Ru(0001)-p(2×2)-O (θ = 1/4, hcp sites), surface Ru atom (bonded to H and 9 Ru; 1.2 Å below the adsorbate-free surface's top heavy atom) beside intact adsorbed 2,2,6,6-tetramethyl-3,5-heptanedione (enol), areal coverage of 0.57 per square nanometer; r2SCAN+rVV10; bond length Ru-H 2.04 Å; shortest bond length Ru-Ru 2.56 Å; longest bond length Ru-Ru 2.73 Å